DFT results

compound	space group	system	method	remark	result
MnVC₂	P6̄m2	ε_[0001] = -3%, uniaxial	PBEsol	-	lattice parameter a 2.708 Å; cell length c 5.125 Å; D_calc 6.627 g/cm^3; nearest-neighbor distance averaged over all atoms 1.997 Å; distance from manganese to the closest atom in its first coordination shell 1.971 Å; maximum distance from Mn to its first-shell neighbors 1.971 Å
Ba₂TiSnO₆	Amm2	ε = +2.4% along [001], all other strain components zero	PBEsol+U	doubtful	hole eff. mass (directional harmonic avg.) 1.108 m_e
RhAg2Cu2Al5	Cm	-	PBE	-	V/N 15.8 A^3/atom
GeSi₂N₄	Pm	-1.5% biaxial strain parallel to (100)	HSE06@PBE	-	calculated bandgap 5.17 eV